hybrid DFT (HSE06) run on half-Heusler titanium cobalt antimonide finished: calculated electronic band gap = 1.4 eV
DFT (r2SCAN) run on Ga₃PdLi₃O₈ in R3̄m, #166 finished: calculated electronic band gap = 2.4 eV
hybrid DFT (HSE06) run on Zn₂Tl₃Cl₂F₅ in I4/mmm, #139 finished: calculated electronic band gap = 3.7 eV
hybrid DFT (HSE06) run on K2NaSbF6 in P21/c finished: calculated electronic band gap = 5.4 eV
hybrid DFT (HSE06) run on CeNa₂KCl₈ in P2/m, #10 finished: calculated electronic band gap = 1.8 eV
hybrid DFT (HSE06) run on CrNi₂S₄ in Imma, #74 finished: calculated electronic band gap = 0.0 eV
DFT (r2SCAN) run on La2Mn2Cu15 in R-3m finished: calculated electronic band gap = 0.0 eV
GW (G0W0 from r2SCAN) run on manganite (manganese(III) oxyhydroxide) finished: calculated electronic band gap = 2.7 eV
DFT (r2SCAN) run on Sn₃PtCa₂ in Cm, #8 finished: calculated electronic band gap = 0.0 eV
hybrid DFT (HSE06) run on RhTl₂F₅ in C2/c, #15 finished: calculated electronic band gap = 2.9 eV
hybrid DFT (HSE06) run on Zr₂HfSe₆ in P3̄1m, #162 finished: calculated electronic band gap = 1.0 eV
hybrid DFT (HSE06) run on Mn₂Ca₃N₄ in C2/m, #12 finished: calculated electronic band gap = 0.1 eV
DFT (r2SCAN) run on AlRuFeSi in F4̄3m, #216 finished: calculated electronic band gap = 0.0 eV
hybrid DFT (HSE06) run on LaBa₂TeO₆ in I4/m, #87 finished: calculated electronic band gap = 0.0 eV
hybrid DFT (HSE06) run on AmKSiS₄ in P2₁, #4 finished: calculated electronic band gap = 2.1 eV
DFT (r2SCAN) run on Sn₃Rh₄Mg in I4/mmm, #139 finished: calculated electronic band gap = 0.0 eV
hybrid DFT (HSE06) run on ScRbO₂ in R3̄m, #166 finished: calculated electronic band gap = 4.9 eV
DFT (r2SCAN) run on NpMnSr₂S₆ in P2₁/c, #14 finished: calculated electronic band gap = 0.0 eV
r2SCAN+rVV10 run on gamma-In2S3 in P-3m1 finished: calculated electronic band gap = 0.9 eV; vs measured: In2S3 (γ, P-3m1): optical gap = 1.88 eV (300 K, As-doped, absorption)
hybrid DFT (HSE06) run on C9H5O5Re in P-1 finished: calculated electronic band gap = 4.3 eV
r2SCAN+rVV10 run on ordered KI₀.₂₅Br₀.₇₅ in Cmmm, #65 finished: calculated electronic band gap = 4.6 eV
r2SCAN+rVV10 run on Bi₂AgSr in I4/mmm, #139 finished: calculated electronic band gap = 0.0 eV
hybrid DFT (HSE06) run on CdYLiCl₆ in P3̄1c, #163 finished: calculated electronic band gap = 5.7 eV
hybrid DFT (HSE06) run on Tl6MgCl8 in Fm-3m finished: calculated electronic band gap = 3.4 eV
DFT (r2SCAN) run on SnAlLa₄O in Cmcm, #63 finished: calculated electronic band gap = 0.0 eV
hybrid DFT (HSE06) run on Ni₄Ti₂HfSb₄ in I4̄2m, #121 finished: calculated electronic band gap = 0.9 eV
r2SCAN+rVV10 run on C₂₄H₂₆CuO₄ in P1̄, #2 finished: calculated electronic band gap = 1.8 eV
hybrid DFT (HSE06) run on CdC₄O₄·2H₂O in P2₁/c, #14 finished: calculated electronic band gap = 4.1 eV
hybrid DFT (HSE06) run on Ti₃NiS₆ in P3̄1c, #163 finished: calculated electronic band gap = 0.0 eV; vs measured: Ni0.3333TiS2 (alloy): band gap = 0 eV (a metal, no gap)
hybrid DFT (HSE06) run on Ba₂Li₄GeSi in Pmm2, #25 finished: calculated electronic band gap = 0.0 eV
hybrid DFT (HSE06) run on C16H12BrNO5S in P-1 finished: calculated electronic band gap = 3.5 eV
DFT (r2SCAN) run on PdCeSbH in P3m1, #156 finished: calculated electronic band gap = 0.0 eV